First-principles data

Calculations on Pt2Y3Zn3 (Cmcm) with r2SCAN yield a bulk modulus of 92 GPa. Calculations on BaGePd (P2_13) with r2SCAN yield a bulk modulus of 62 GPa. With r2SCAN, we obtain for Cu2MgIn2S5 (C222) a bulk modulus of 70 GPa. With r2SCAN, we obtain for Al35N36Zr (P3m1) a bulk modulus of 207 GPa.